Relaxed structures from a DFT study of Sb on Si's site next to a vacancy of Si in SiGe (F-43m)

They can include metastable forms and reference structures, such as a clean host or a free molecule. Learned potentials proposed many of the starting structures, and made any amorphous part.

A periodic cell (Ge108SbSi106, charge -2, net moment 1 μB), relaxed in HSE06:
215
Lattice="-0.0001 0 -16.6403 16.6402 0 0.0001 0 -16.6402 0" pbc="T T T"
Ge 2.77 -13.901 -16.633
Ge 8.287 -13.909 -16.626
Ge 0.009 -11.097 -16.633
Ge 5.547 -11.104 -16.632
Ge 11.101 -11.101 -16.631
Ge 2.785 -8.302 -16.633
Ge 8.334 -8.334 -16.635
Ge 13.909 -8.287 -16.626
Ge 5.595 -5.595 -16.608
Ge 11.104 -5.547 -16.632
Ge 0.147 -5.393 -16.587
Ge 8.302 -2.785 -16.633
Ge 13.901 -2.77 -16.633
Ge 5.393 -0.147 -16.586
Ge 11.097 -0.009 -16.633
Si 1.695 -3.844 -15.361
Si 3.844 -1.696 -15.361
Si 6.861 -15.334 -15.275
Si 4.155 -12.5 -15.255
Si 9.696 -12.501 -15.253
Si 1.397 -9.7 -15.253
Si 12.501 -9.696 -15.253
Si 15.333 -6.862 -15.275
Si 12.5 -4.155 -15.255
Si 9.7 -1.397 -15.253
Si 1.372 -15.286 -15.246
Si 12.487 -15.26 -15.248
Si 15.26 -12.487 -15.248
Si 6.935 -9.713 -15.247
Si 4.166 -6.927 -15.22
Si 9.713 -6.935 -15.247
Si 6.927 -4.166 -15.22
Si 15.286 -1.372 -15.246
Ge 0.009 -13.876 -13.865
Ge 5.539 -13.896 -13.872
Ge 11.093 -13.876 -13.865
Ge 2.778 -11.1 -13.867
Ge 8.322 -11.105 -13.864
Ge 13.876 -11.093 -13.865
Ge 0.015 -8.299 -13.871
Ge 5.548 -8.33 -13.854
Ge 11.105 -8.322 -13.864
Ge 2.761 -5.479 -13.899
Ge 8.33 -5.548 -13.854
Ge 13.896 -5.54 -13.872
Ge 0.065 -2.78 -13.902
Ge 5.479 -2.761 -13.899
Ge 11.1 -2.778 -13.867
Ge 2.781 -0.066 -13.902
Ge 8.299 -0.015 -13.871
Ge 13.876 -0.009 -13.865
Si 4.143 -15.291 -12.504
Si 9.698 -15.267 -12.488
Si 15.256 -15.256 -12.474
Si 1.389 -12.485 -12.478
Si 6.93 -12.5 -12.487
Si 12.483 -12.483 -12.48
Si 4.164 -9.718 -12.472
Si 9.714 -9.714 -12.48
Si 15.267 -9.698 -12.488
Si 1.412 -6.907 -12.501
Si 6.94 -6.94 -12.47
Si 12.5 -6.93 -12.487
Si 4.18 -4.18 -12.466
Si 9.718 -4.164 -12.472
Si 15.291 -4.143 -12.504
Si 1.374 -1.374 -12.466
Si 6.908 -1.412 -12.501
Si 12.485 -1.389 -12.478
Ge 16.638 -16.638 -11.074
Ge 2.777 -13.887 -11.104
Ge 8.32 -13.878 -11.094
Ge 13.869 -13.869 -11.09
Ge 0.007 -11.09 -11.095
Ge 5.549 -11.11 -11.093
Ge 11.098 -11.099 -11.089
Ge 2.778 -8.312 -11.101
Ge 8.328 -8.328 -11.089
Ge 13.877 -8.32 -11.094
Ge 5.556 -5.556 -11.073
Ge 0.012 -5.543 -11.102
Ge 11.11 -5.55 -11.093
Ge 2.777 -2.777 -11.1
Ge 8.312 -2.778 -11.101
Ge 13.887 -2.777 -11.104
Ge 5.543 -0.012 -11.102
Ge 11.09 -0.007 -11.095
Si 1.388 -15.252 -9.697
Si 6.93 -15.266 -9.71
Si 12.479 -15.259 -9.706
Si 4.159 -12.496 -9.712
Si 9.708 -12.489 -9.705
Si 15.259 -12.479 -9.706
Si 1.395 -9.703 -9.711
Si 6.938 -9.719 -9.706
Si 12.489 -9.709 -9.705
Si 4.167 -6.944 -9.697
Si 9.719 -6.938 -9.706
Si 15.266 -6.93 -9.71
Si 1.394 -4.16 -9.705
Si 6.944 -4.167 -9.697
Si 12.496 -4.16 -9.712
Si 4.159 -1.394 -9.705
Si 9.703 -1.395 -9.711
Si 15.252 -1.388 -9.696
Ge 0.003 -13.863 -8.311
Ge 5.548 -13.875 -8.321
Ge 11.095 -13.873 -8.314
Ge 2.776 -11.101 -8.326
Ge 8.323 -11.102 -8.314
Ge 13.873 -11.095 -8.314
Ge 0.008 -8.321 -8.32
Ge 5.552 -8.335 -8.313
Ge 11.102 -8.324 -8.314
Ge 2.777 -5.551 -8.316
Ge 8.335 -5.552 -8.313
Ge 13.875 -5.548 -8.321
Ge 0.005 -2.776 -8.314
Ge 5.55 -2.778 -8.316
Ge 11.1 -2.776 -8.326
Ge 2.776 -0.005 -8.314
Ge 8.321 -0.008 -8.319
Ge 13.863 -0.003 -8.311
Si 4.161 -15.253 -6.93
Si 9.706 -15.262 -6.927
Si 15.257 -15.257 -6.928
Si 1.392 -12.477 -6.925
Si 6.934 -12.491 -6.928
Si 12.485 -12.485 -6.928
Si 4.164 -9.724 -6.929
Si 9.713 -9.713 -6.929
Si 15.262 -9.706 -6.927
Si 1.391 -6.936 -6.927
Si 6.943 -6.943 -6.933
Si 12.491 -6.935 -6.928
Si 4.16 -4.16 -6.927
Si 9.724 -4.164 -6.929
Si 15.253 -4.161 -6.93
Si 1.391 -1.391 -6.922
Si 6.936 -1.391 -6.927
Si 12.477 -1.392 -6.925
Ge 5.554 -5.554 -5.552
Ge 2.769 -13.874 -5.537
Ge 8.319 -13.877 -5.537
Ge 13.871 -13.871 -5.537
Ge 0.006 -11.09 -5.534
Ge 5.547 -11.11 -5.534
Ge 11.099 -11.099 -5.539
Ge 2.78 -8.33 -5.545
Ge 8.327 -8.327 -5.538
Ge 13.877 -8.319 -5.537
Ge 0.002 -5.545 -5.547
Ge 11.11 -5.547 -5.534
Ge 2.777 -2.777 -5.53
Ge 8.33 -2.78 -5.545
Ge 13.874 -2.769 -5.537
Ge 0.001 -0.001 -5.538
Ge 5.545 -0.002 -5.546
Ge 11.09 -0.006 -5.534
Si 9.71 -12.488 -4.153
Si 6.938 -9.718 -4.152
Si 12.488 -9.71 -4.153
Si 4.173 -6.943 -4.165
Si 9.718 -6.938 -4.152
Si 6.943 -4.173 -4.165
Si 1.36 -4.148 -4.15
Si 1.4 -15.273 -4.145
Si 6.93 -15.262 -4.147
Si 12.485 -15.262 -4.149
Si 4.161 -12.498 -4.143
Si 15.262 -12.485 -4.149
Si 1.392 -9.703 -4.142
Si 15.262 -6.93 -4.147
Si 12.498 -4.161 -4.143
Si 4.148 -1.36 -4.15
Si 9.703 -1.393 -4.142
Si 15.273 -1.4 -4.145
Ge 0.004 -13.881 -2.767
Ge 11.097 -13.872 -2.763
Ge 2.776 -11.102 -2.76
Ge 8.324 -11.105 -2.761
Ge 13.872 -11.097 -2.763
Ge 5.552 -8.329 -2.767
Ge 11.105 -8.324 -2.761
Ge 2.751 -5.576 -2.814
Ge 8.329 -5.552 -2.767
Ge 5.577 -2.751 -2.814
Ge 11.102 -2.776 -2.76
Ge 13.881 -0.004 -2.767
Ge 5.537 -13.893 -2.746
Ge 0.006 -8.312 -2.75
Ge 13.893 -5.537 -2.746
Ge 0.05 -2.716 -2.728
Ge 2.716 -0.05 -2.727
Ge 8.312 -0.006 -2.75
Si 4.144 -15.307 -1.384
Si 9.707 -15.259 -1.376
Si 15.269 -15.269 -1.368
Si 1.392 -12.496 -1.375
Si 6.931 -12.496 -1.379
Si 12.485 -12.485 -1.377
Si 4.161 -9.709 -1.374
Si 9.719 -9.719 -1.379
Si 15.259 -9.707 -1.376
Si 6.952 -6.952 -1.384
Si 1.383 -6.905 -1.366
Si 12.496 -6.932 -1.379
Si 9.709 -4.161 -1.374
Si 15.306 -4.144 -1.384
Si 6.905 -1.383 -1.366
Si 12.496 -1.392 -1.375
Sb 3.905 -3.905 -1.107
Ge 1.627 -1.628 -1.111
Ge 13.874 -13.874 0
Ge 0.035 -0.035 -0.036
